1. orthorhombic SrCuO<sub>2</sub>: HSE06 (remark: doubtful: it includes the strain energy of another functional's geometry) formation energy per atom -1.7 eV per atom
2. Sc2CoAl4Ge2 (I4/mmm), Si substituting for Ge, 1 in 8: PBEsol substitution energy 0.1 eV
3. (1 1 0) orthorhombic HgGeSe surface (Pmn2<sub>1</sub>), 16.6 Å film: TASK calculated lowest direct bandgap 1.105 eV
4. monoclinic InClBr<sub>2</sub> (C2), sheet, 3 layers: r2SCAN electron affinity (EA) 4.2 eV
5. γ-gallium selenide, Ga-site Pb (site 2 of 2), 1 in 14: r2SCAN+D3(BJ) (remark: doubtful) unit-cell parameter c 24.23 Å
6. monoclinic magnesium dititanate (C2/c), Ti-site Sc, 1 in 12: r2SCAN total spin moment per cell 1 μ_B, largest atomic spin magnetic moment 0.442 μ_B
7. (0001) trigonal Co<sub>2</sub>GaGe<sub>2</sub> surface (P-3m1), 4.7 Å film: r2SCAN DOS within ~0.2 eV of E<sub>F</sub> 0.688 states/eV per atom
8. Y3Ag2Ga (P4/mmm): PBEsol atomic volume 23 A^3/atom